hydroxylated m-HfO2(-111) slab with 2.3 singly coordinated and 2.3 bridge-bonded OH groups per nm² of surface, Hf atom (in C4H11HfN2; bonded to 2 N and C, and to 2 O of the surface) of the adsorbed product of the step O-Hf(NMe2)3* → O-Hf(NMe2)(NMeCH2)* + HNMe2 (earlier: Hf(NMe2)4 binds at O-H and loses NMe2 as HNMe2), adsorbate coverage of 0.76 per nm²
functional: PBEsol ΔSCF on r2SCAN+rVV10 geometries
remark: its lab check passed, but had no case like this; its calibration, in a metal, may not carry over; the product may have lower forms; less sure for a transition metal in a compound
E_B(Hf 4f7/2) (adsorbate-free surface E_vac = 0, calibrated to one experimental line): 20.21 eV